Calculated properties

When wurtzite Ga0.75Sc0.25N with Gd on 16.7% of the cation sites (stress-free, one quasi-random Ga28Sc12Gd8N48 cell) is calculated with r²SCAN+rVV10, the mean net Bader charge of Ga is 1.62 e, the mean net Bader charge of Gd is 1.89 e, the mean net Bader charge of Sc is 1.89 e and the mean net Bader charge of N is -1.73 e.
We ran r²SCAN+rVV10 on wurtzite GaN with Ca on 16.7% of the cation sites and Zr on 16.7% of the cation sites (stress-free, one quasi-random Ga32Ca8Zr8N48 cell) and found that its mean net Bader charge of Ga is 1.63 e, its mean net Bader charge of Ca is 1.45 e, its mean net Bader charge of Zr is 2.27 e and its mean net Bader charge of N is -1.70 e.
We ran r²SCAN+rVV10 on GaN, layered hexagonal, buckling suppressed by constraint, Y dopant on 33.3% of cation sites (clamped to the wurtzite phase's (0001) plane at -2% biaxial strain, one quasi-random Ga32Y16N48 cell) and found that its mean net Bader charge of Ga is 1.59 e, its mean net Bader charge of Y is 1.99 e and its mean net Bader charge of N is -1.73 e.
When rocksalt-structured GaN with 4.17% of its cation sites taken by Zn and 2.08% by Nb (stress-free, one quasi-random Ga45Zn2NbN48 cell) is calculated with r²SCAN+rVV10, the mean net Bader charge of Ga is 1.76 e, the mean net Bader charge of Nb is 2.52 e, the mean net Bader charge of Zn is 1.22 e and the mean net Bader charge of N is -1.75 e.
When ZrO2, tetragonal, S.G. P42/nmc, cation sites 3.12% Ga and 3.12% Nb (stress-free, one quasi-random Zr30GaNbO64 cell) is calculated with r²SCAN+rVV10, the mean net Bader charge of Ga is 1.99 e, the mean net Bader charge of Zr is 2.70 e, the mean net Bader charge of Nb is 2.85 e and the mean net Bader charge of O is -1.34 e.
We ran r²SCAN+rVV10 on wurtzite-structure GaN with 8.33% of its cation sites occupied by Sc ((0001) film at -3% biaxial strain, one quasi-random Ga44Sc4N48 cell) and found that its mean net Bader charge of Ga is 1.67 e, its mean net Bader charge of Sc is 1.88 e and its mean net Bader charge of N is -1.69 e.
We ran r²SCAN+rVV10 on gadolinium-doped zinc blende Ga0.75Sc0.25N, 8.33 at.% on the cation sublattice (stress-free, one quasi-random Ga32Sc12Gd4N48 cell) and found that its mean net Bader charge of Ga is 1.61 e, its mean net Bader charge of Sc is 1.87 e, its mean net Bader charge of Gd is 1.86 e and its mean net Bader charge of N is -1.70 e.
We ran r²SCAN+rVV10 on polar orthorhombic (Pca21) Hf0.5Zr0.5O2 with Ga on 6.25% of the cation sites and compensating vacancies on 1.56% of the O sites (clamped to the polar phase's (001) plane at +2% biaxial strain, in its own lowest orientation, one quasi-random Hf15Zr15Ga2O63 cell) and found that its mean net Bader charge of Ga is 2.00 e, its mean net Bader charge of Hf is 2.73 e, its mean net Bader charge of Zr is 2.69 e and its mean net Bader charge of O is -1.35 e.
We ran r²SCAN+rVV10 on rocksalt-structured GaN with 12.5% of its cation sites taken by Zn and 12.5% by Hf (stress-free, one quasi-random Ga36Zn6Hf6N48 cell) and found that its mean net Bader charge of Ga is 1.73 e, its mean net Bader charge of Hf is 2.44 e, its mean net Bader charge of Zn is 1.19 e and its mean net Bader charge of N is -1.75 e.
When Zn-Ti co-doped h-BN-like GaN (12.5% Zn, 12.5% Ti of cation sites), constrained to be planar (stress-free, one quasi-random Ga36Zn6Ti6N48 cell) is calculated with r²SCAN+rVV10, the mean net Bader charge of Ga is 1.70 e, the mean net Bader charge of Ti is 2.06 e, the mean net Bader charge of Zn is 1.15 e and the mean net Bader charge of N is -1.68 e.
We ran r²SCAN+rVV10 on the P21/c monoclinic phase of ZrO2 with Ga dopants at 12.5% of cation sites and charge-neutralizing O vacancies at 3.12% of sites (stress-free, one quasi-random Zr28Ga4O62 cell) and found that its mean net Bader charge of Ga is 2.00 e, its mean net Bader charge of Zr is 2.67 e and its mean net Bader charge of O is -1.34 e.
We ran r²SCAN+rVV10 on GaN, layered hexagonal, buckling suppressed by constraint, Sc dopant on 50% of cation sites (clamped to the wurtzite phase's (0001) plane at +2% biaxial strain, one quasi-random Ga24Sc24N48 cell) and found that its mean net Bader charge of Ga is 1.67 e, its mean net Bader charge of Sc is 1.88 e and its mean net Bader charge of N is -1.77 e.